r2SCAN+D3(BJ) run on ZrMoS4 in Cm (remark: without LO-TO splitting) finished: highest optical phonon frequency at Γ = 390 cm⁻¹
hybrid DFT (HSE06) run on tetragonal ordered Cd0.5Zn0.5SiAs2 in I-4 (remark: without LO-TO splitting) finished: highest optical phonon frequency at Γ = 401 cm⁻¹
rVV10 run on orthorhombic InPS3 in Cmc2_1 (remark: without LO-TO splitting) finished: highest optical phonon frequency at Γ = 410 cm⁻¹
hybrid DFT (HSE06) run on trigonal Rb2SnH6 in P-3m1, on the lattice of K2SnH6 (remark: without LO-TO splitting) finished: highest optical phonon frequency at Γ = 1653 cm⁻¹